[PBEsol] nickeline (nickel arsenide) (space group P63/mmc), (11-20) face, slab thickness = 9.1 Å (remark: doubtful: it includes the strain energy of another functional's geometry): surface energy γ = 1.1 J/m²
[PET-OMat-S (machine-learned potential)] tetragonal Co2Si2Zr(100) surface (space group I4/mmm), slab thickness = 9.3 Å: surface energy γ = 2.4 J/m²
[PET-OMat-S (machine-learned potential)] trigonal Al2InSb3(11-20) surface (space group P3m1), slab thickness = 6.7 Å: surface energy γ = 0.5 J/m²
[r2SCAN] tetragonal Ga3NSb2(100) surface (space group I-4m2), slab thickness = 5.8 Å: surface energy γ = 0.4 J/m²
[PBEsol] rock-salt lead telluride(001) surface (space group Fm-3m), slab thickness = 16.1 Å: surface energy γ = 0.3 J/m²
[PBEsol] AuCuSn8 (space group C222), (010) surface, 18.3 Å film (remark: doubtful: it includes the strain energy of another functional's geometry): surface energy γ = 0.5 J/m²
[r2SCAN+SOC] monoclinic AlAsPTl(010) surface (space group Pm), slab thickness = 18.7 Å (remark: doubtful: it includes the strain energy of another functional's geometry): surface energy γ = 0.5 J/m²
[PBEsol] cubic calcium fluoride(111) surface (space group Fm-3m), slab thickness = 6.2 Å: surface energy γ = 0.4 J/m² [experimental value: surface energy 0.45 J/m² (fluorite, single crystal, (111) face, cleavage)]
[PET-MAD-S 1.6 (machine-learned potential)] beta-silicon nitride(0001) surface (space group P63/m), slab thickness = 7.3 Å: surface energy γ = 3.0 J/m² [experimental value: Si3N4 (phase not stated): mean surface energy 1.8 J/m² (powder, clean, not oxidised)]
[RPBE] hexagonal antiperovskite Ba3NSb (space group P63/mmc), (11-20) surface, 11.4 Å film (remark: doubtful: it includes the strain energy of another functional's geometry): surface energy γ = 0.5 J/m²
[PET-OMAD-S+D3(BJ) (machine-learned potential)] chalcopyrite copper indium sulfide(110) surface (space group I-42d), slab thickness = 7.8 Å: surface energy γ = 0.8 J/m²
[PBEsol] tetragonal KNa2S4Sb(001) surface (space group I-42m), slab thickness = 11.7 Å: surface energy γ = 0.2 J/m²